DFT results

We ran rigid-ion Morse (force field) on Sr2TiSnO6 (space group I4/m) (-3% biaxial strain in the (100) plane) (remark: doubtful) and found that its atomic volume is 12 Å3/atom.

When GaCdInO4 (space group #160) is calculated with GGA-PBEsol, the atomic volume is 13 Å3/atom.

We ran revPBE on W4Hf3Si5 (space group #8) and found that its N(E) within ~0.4 eV of EF is 0.499 states/eV per atom.

When HfZrTi2Si4 (space group Pm) (+3.6% biaxial strain in the (001) plane) is calculated with GGA-PBE, the N(E) within ~0.2 eV of EF is 0.318 states/eV per atom, the ΔE vs. the undeformed cell is 33.22 meV per atom and the average in-plane stress (σxx + σyy)/2 (tensile > 0) is 8.542 GPa.

We ran HSE06@PBE on AgBiSeCl2 (space group #63) (cell parameters taken from AgBiSCl2) and found that its theoretical direct band gap is 2.263 eV.

When NiCu2Be (space group P4/mmm) is calculated with PW91, the atomic volume is 11 Å3/atom.

When MgMnO3 (space group #140) is calculated with RPBE (remark: doubtful), the hole effective mass (harmonic mean over directions) is 2.444 m₀.

When C15 MgZn2 (space group Fd-3m) (-3% biaxial strain in the (001) plane, other dimensions held) is calculated with r2SCAN meta-GGA, the N(E) within ~0.2 eV of EF is 0.202 states/eV per atom and the average in-plane stress (σxx + σyy)/2 (tensile > 0) is -6.705 GPa.

When ScAuGe (space group #93) is calculated with WC (remark: doubtful: it includes the strain energy of another functional's geometry), the E − E(F-43m ordering) is 417.1 meV per atom.

We ran GGA-PBEsol on Ruddlesden-Popper Sr2TiO4 (space group I4/mmm) and found that its lowest Γ-point phonon frequency excluding acoustic modes (imaginary reported as negative) is 114.1 cm⁻¹.

When antifluorite beryllium carbide (under biaxial strain of +1.6% in the (110) plane) is calculated with DFT-LDA, the theoretical band gap is 1.1 eV.

When Mg2SiO4 (space group Fd-3m) is calculated with r2SCAN meta-GGA, the lowest Γ-point phonon frequency excluding acoustic modes (imaginary reported as negative) is 207.3 cm⁻¹, the orientationally averaged electronic relative permittivity εr,∞ is 2.901, the mean long-wavelength refractive index is 1.703 and the optical birefringence (extraordinary minus ordinary) is 0.000. As measured, Mg2SiO4 (forsterite) has a refractive index of 1.67 (at 589 nm, single value for birefringent crystal). As measured, Mg2SiO4 (forsterite, Pnma) has a size of the birefringence of 0.035 (at 589 nm).